DFT results

orthorhombic PbHg2SeTe2 (Imm2, #44) by LDA → heat of formation -0.11 eV/atom